Simulation summary

low-density amorphous InGaZnO₄ (4.75 g/cm³), O atom (bonded to 2 In, 1 Ga and 1 Zn at 1.88 to 2.28 Å), quenched structure 7, no defects | DFT (r2SCAN) (remark: such values missed their lab check; a learned potential made the glass) | ¹⁷O quadrupole coupling C_Q (eQV_zz/h) 2.64 MHz | EFG asymmetry parameter η 0.30